First-principles data

[r²SCAN+rVV10] isolated slab with 5 metal-atom layers built from bulk ferroelectric Pca21 ZrO2 in the (111) orientation, polar along c, both faces bare (remark: not checked against measurements; the k-mesh can miss a band edge): EA (bulk band edge, positive polar face) = 2.34 eV, electron affinity (EA) based on the bulk conduction band edge, on the face with negative polarisation charge = 3.78 eV
[r²SCAN+rVV10] unsupported 8-cation-layer HfO2 (100) slab cleaved from the tetragonal P42/nmc phase, 2 adsorbed H2O per face per 37 Å² surface unit cell, indices based on a 3.6 × 3.6 × 5.2 Å unit cell (remark: not checked against measurements; sensitive to the arrangement of H; the k-mesh can miss a band edge): bulk-referenced electron affinity (average of the two surfaces) = 0.30 eV
[r²SCAN+rVV10] a free-standing (100) film of 5 cation layers cut from non-polar orthorhombic (Pbcn) Hf0.5Zr0.5O2, indexed on a 4.9 × 5.7 × 5.2 Å cell, Hf and Zr in alternate planes, bare (remark: not checked against measurements; the k-mesh can miss a band edge): bulk-referenced electron affinity (average of the two surfaces) = 2.75 eV